Compound	Symmetry	System	Functional	Result
hexagonal CsCdAs	P6_3/mmc, hexagonal	-	HSEsol	net moment 0.0 μB per atom
tetragonal BaHfN2	P4/nmm, tetragonal	-	r²SCANh	net moment 0.0 μB per atom
cubic ScNi	Pm-3m, cubic	-	PBE	shear modulus 46 GPa; Young's modulus 122 GPa
rhombohedral MnPtF6	R-3, rhombohedral	-	r²SCAN	shear modulus 22 GPa; Young's modulus 52 GPa
tetragonal HoPd4Au2Pb	I4/mmm, tetragonal	-	vdW-DF3-opt2	volume 18 Å³ per atom
orthorhombic Ca2RuH4	Cmcm, orthorhombic	-	an optimally tuned hybrid (PBE-based)	tuned share of exact exchange at short range 12.4 %; spread of the Wannier function that it's tuned on 5.86 Å²
Na2CuO2	Immm	-	r²SCAN	theoretical band gap 0.1 eV
orthorhombic PbLuAuSe3	Cmcm, orthorhombic	-	rev-vdW-DF2	volume 24 Å³ per atom
monoclinic K3TlO3	P2_1/c, monoclinic	-	r²SCAN	theoretical band gap 1.8 eV
hexagonal Na2PtP	P6_3/mmc, hexagonal	-	r²SCAN	shear modulus 26 GPa; Young's modulus 66 GPa
monoclinic tungsten(IV) chloride	P2_1/c, monoclinic	-	r²SCAN+rVV10	spin polarisation of a current along its best direction 0.0 %; largest altermagnetic splitting 0.00 eV; mean altermagnetic splitting 0.000 eV; lead of the best altermagnetic order over the best other -18.0 meV per magnetic atom
CaFeF5	C2/c	compare: mixture	PBE	band gap in PBE 1.29 eV